Calculated properties

[DD-r2SCAN] rutile (TiO2), Hg on the Ti site, M_tot = 1 μ_B at q = -1, M_tot = 0 μ_B at q = -2 (remark: one charge is never the lowest (negative U); depends on the cell's size; such barriers missed their lab check, and real ones can be far lower): classical e⁻ capture barrier (CCD curve crossing, q_initial = -1) = 0.90 eV, Marcus barrier for electron capture in charge state -1 = 0.92 eV
[DD-r2SCAN] 4H-SiC (P63mc), P on C's site next to interstitial H, on the hexagonal site of C, net spin 0 μB at charge +2 and 1 μB at charge +1, in a metastable form at charge +2 (remark: one charge is never the lowest (negative U); the pair isn't bound at some charges; one vibration describes it poorly; such barriers missed their lab check, and real ones can be far lower): classical hole capture barrier at charge +1 from the configuration coordinate diagram = 0.00 eV
[HISS] wurtzite GaN (P63mc), Be on Ga's site next to Zn on Ga's site, net spin 0 μB at charge 0 and 1 μB at charge -1 (remark: one charge is never the lowest (negative U); a lower electronic state was found; the carrier changes its orbital on the way; one vibration describes it poorly; from an extrapolated curve; such barriers missed their lab check, and real ones can be far lower): classical e⁻ capture barrier (CCD curve crossing, q_initial = 0) = 0.12 eV
[HISS] beta-Si3N4 (P63/m), C on N's site next to a vacancy of N, on the N site with 3 Si neighbours at a mean 1.73 Å and the N site with 3 Si neighbours at a mean 1.74 Å, net spin 1 μB at charge -1 and 0 μB at charge -2, in a metastable form at charge -2 (remark: the pair isn't bound at some charges; such barriers missed their lab check, and real ones can be far lower): classical e⁻ capture barrier (CCD curve crossing, q_initial = -1) = 0.34 eV, Marcus barrier for electron capture in charge state -1 = 0.17 eV, Marcus-theory energy barrier to hole capture, initial charge -2 = 2.19 eV
[DD-r2SCAN] cubic MgO (Fm-3m, cubic), Zr on the Mg site, M_tot = 1 μ_B at q = +1, M_tot = 2 μ_B at q = 0 (remark: the carrier changes its orbital on the way; from an extrapolated curve; such barriers missed their lab check, and real ones can be far lower): classical e⁻ capture barrier (CCD curve crossing, q_initial = +1) = 0.02 eV
[r²SCAN] α-quartz SiO2, P on the Si site paired with C on the O site, M_tot = 2 μ_B at q = +1, M_tot = 1 μ_B at q = 0 (remark: from an extrapolated curve; such barriers missed their lab check, and real ones can be far lower): classical e⁻ capture barrier (CCD curve crossing, q_initial = +1) = 1.53 eV
[HSE] diamond cubic Si, O at an interstitial site paired with F at an interstitial site, total magnetic moment 1 μB for q = 0 and 0 μB for q = -1, metastable configuration at q = 0 (remark: one charge is never the lowest (negative U); such barriers missed their lab check, and real ones can be far lower): classical e⁻ capture barrier (CCD curve crossing, q_initial = 0) = 0.12 eV
[DD-r2SCAN] zinc-blende GaAs (F-43m, cubic), Ga antisite on the As site, M_tot = 0 μ_B at q = 0, M_tot = 1 μ_B at q = -1 (remark: the spin is unsure; such barriers missed their lab check, and real ones can be far lower): classical e⁻ capture barrier (CCD curve crossing, q_initial = 0) = 0.15 eV
[HISS] HfZrO4 (Pc, monoclinic), H at an interstitial site paired with C on the O site, on the O sublattice with 2 Hf and 1 Zr neighbours, average bond length 2.11 Å, total magnetization 1 μB for q = +2 and 0 μB for q = +1, in a metastable structure at q = +1 (remark: it has rearranged away from the named sites; one charge is never the lowest (negative U); such barriers missed their lab check, and real ones can be far lower): classical e⁻ capture barrier (CCD curve crossing, q_initial = +2) = 1.37 eV, Marcus barrier for electron capture in charge state +2 = 1.18 eV
[r²SCAN] rutile GeO2 (P42/mnm), Ag on Ge's site, net spin 2 μB at charge -1 and 1 μB at charge -2 (remark: such barriers missed their lab check, and real ones can be far lower): classical e⁻ capture barrier (CCD curve crossing, q_initial = -1) = 0.17 eV, Marcus barrier for electron capture in charge state -1 = 0.17 eV, classical hole capture barrier at charge -2 from the configuration coordinate diagram = 0.87 eV, Marcus-theory energy barrier to hole capture, initial charge -2 = 0.85 eV
[r²SCAN] C-type Y2O3, F on the O site, M_tot = 0 μ_B at q = +1, M_tot = 1 μ_B at q = 0 (remark: from an extrapolated curve; such barriers missed their lab check, and real ones can be far lower): classical e⁻ capture barrier (CCD curve crossing, q_initial = +1) = 0.14 eV, Marcus barrier for electron capture in charge state +1 = 0.15 eV
[HISS] fluorite CaF2, O on the F site, M_tot = 0 μ_B at q = +1, M_tot = 1 μ_B at q = 0 (remark: a lower electronic state was found; one vibration describes it poorly; the carrier changes its orbital on the way; from an extrapolated curve; such barriers missed their lab check, and real ones can be far lower): classical hole capture barrier at charge 0 from the configuration coordinate diagram = 0.30 eV
[r²SCAN] monoclinic InGaZnO4 (P2/m, monoclinic), vacancy on the In sublattice paired with Sn on the Ga site, ordered cation arrangement, at the In site with 6 O nearest neighbours, mean distance 2.19 Å, net magnetization 1 μB in charge state -1 and 0 μB in charge state -2 (remark: the same atoms are lower as another defect; from an extrapolated curve; such barriers missed their lab check, and real ones can be far lower): classical hole capture barrier at charge -2 from the configuration coordinate diagram = 0.01 eV
[HSE] α-Al2O3 (R-3c), interstitial N, net spin 1 μB at charge +2 and 2 μB at charge +1 (remark: the same atoms are lower as another defect; one vibration describes it poorly; from an extrapolated curve; such barriers missed their lab check, and real ones can be far lower): classical e⁻ capture barrier (CCD curve crossing, q_initial = +2) = 0.00 eV
[HISS] m-ZrO2, N on the O site, O site type: 4 × Zr at mean 2.21 Å, spin polarization 1 μB at q = 0 and 0 μB at q = -1, metastable minimum used for q = 0 (remark: one charge is never the lowest (negative U); such barriers missed their lab check, and real ones can be far lower): classical e⁻ capture barrier (CCD curve crossing, q_initial = 0) = 1.34 eV, Marcus barrier for electron capture in charge state 0 = 1.45 eV
[r²SCAN] diamond-cubic Ge (Fd-3m), Al on Ge's site next to S on Ge's site, net spin 1 μB at charge 0 and 0 μB at charge -1 (remark: it has rearranged away from the named sites; one charge would lose its carrier to a band; depends on the cell's size; one vibration describes it poorly; from an extrapolated curve; such barriers missed their lab check, and real ones can be far lower): classical hole capture barrier at charge -1 from the configuration coordinate diagram = 0.00 eV
[HISS] wurtzite ZnO (P6_3mc, hexagonal), vacancy on the O sublattice paired with Na on the Zn site, M_tot = 0 μ_B at q = +1, M_tot = 1 μ_B at q = 0 (remark: one charge is never the lowest (negative U); such barriers missed their lab check, and real ones can be far lower): classical hole capture barrier at charge 0 from the configuration coordinate diagram = 0.54 eV
[HISS] HfSiO4 (I41/amd), vanadium (V, which isn't a vacancy) on Hf's site, net spin 2 μB at charge -1 and 3 μB at charge -2 (remark: from an extrapolated curve; such barriers missed their lab check, and real ones can be far lower): classical e⁻ capture barrier (CCD curve crossing, q_initial = -1) = 0.25 eV
[DD-r2SCAN] cubic Cu2O (Pn-3m, cubic), H at an interstitial site, total magnetic moment 0 μB for q = +1 and 1 μB for q = 0, metastable configuration at q = 0 (remark: one vibration describes it poorly; such barriers missed their lab check, and real ones can be far lower): classical hole capture barrier at charge 0 from the configuration coordinate diagram = 1.22 eV
[HISS] rutile SnO2 (P4_2/mnm, tetragonal), Ag on the Sn site, M_tot = 2 μ_B at q = -1, M_tot = 1 μ_B at q = -2 (remark: such barriers missed their lab check, and real ones can be far lower): classical e⁻ capture barrier (CCD curve crossing, q_initial = -1) = 0.00 eV, Marcus barrier for electron capture in charge state -1 = 0.00 eV, classical hole capture barrier at charge -2 from the configuration coordinate diagram = 1.57 eV, Marcus-theory energy barrier to hole capture, initial charge -2 = 1.18 eV
[HSE] bixbyite In2O3 (Ia-3, cubic), Ru on the In site, In sublattice position coordinated by 6 O atoms, mean separation 2.18 Å, total spin magnetization 2 μB (charge state +1), 1 μB (charge state 0) (remark: the carrier changes its orbital on the way; a real capture probably passes through an excited state; such barriers missed their lab check, and real ones can be far lower): classical e⁻ capture barrier (CCD curve crossing, q_initial = +1) = 0.12 eV, Marcus barrier for electron capture in charge state +1 = 0.12 eV
[r²SCAN] hexagonal BN, C on the N site, M_tot = 0 μ_B at q = +1, M_tot = 1 μ_B at q = 0 (remark: one charge would lose its carrier to a band; such barriers missed their lab check, and real ones can be far lower): classical hole capture barrier at charge 0 from the configuration coordinate diagram = 0.17 eV, Marcus-theory energy barrier to hole capture, initial charge 0 = 0.17 eV
[HSE] A-type La2O3, N on the O site, M_tot = 1 μ_B at q = 0, M_tot = 0 μ_B at q = -1 (remark: such barriers missed their lab check, and real ones can be far lower): classical e⁻ capture barrier (CCD curve crossing, q_initial = 0) = 1.19 eV, Marcus barrier for electron capture in charge state 0 = 1.21 eV
[DD-r2SCAN] rhombohedral perovskite LaAlO3, vacancy on the La sublattice, M_tot = 4 μ_B at q = +1, M_tot = 3 μ_B at q = 0 (remark: the spin is unsure; a real capture probably passes through an excited state; the carrier changes its orbital on the way; from an extrapolated curve; such barriers missed their lab check, and real ones can be far lower): classical hole capture barrier at charge 0 from the configuration coordinate diagram = 0.04 eV, Marcus-theory energy barrier to hole capture, initial charge 0 = 0.04 eV
[r²SCAN] bromellite (BeO), H at an interstitial site, total magnetic moment 0 μB for q = +1 and 1 μB for q = 0, metastable configuration at q = 0 (remark: one charge is never the lowest (negative U); such barriers missed their lab check, and real ones can be far lower): classical hole capture barrier at charge 0 from the configuration coordinate diagram = 0.86 eV
[r²SCAN] monoclinic HfO2, Li at an interstitial site paired with Sn on the Hf site, M_tot = 0 μ_B at q = +1, M_tot = 1 μ_B at q = 0 (remark: one charge is never the lowest (negative U); the host also self-traps holes; such barriers missed their lab check, and real ones can be far lower): classical hole capture barrier at charge 0 from the configuration coordinate diagram = 1.52 eV
[HISS] cubic InP (F-43m, cubic), Mn on the In site, M_tot = 4 μ_B at q = 0, M_tot = 5 μ_B at q = -1 (remark: from an extrapolated curve; such barriers missed their lab check, and real ones can be far lower): classical hole capture barrier at charge -1 from the configuration coordinate diagram = 0.03 eV, Marcus-theory energy barrier to hole capture, initial charge -1 = 0.02 eV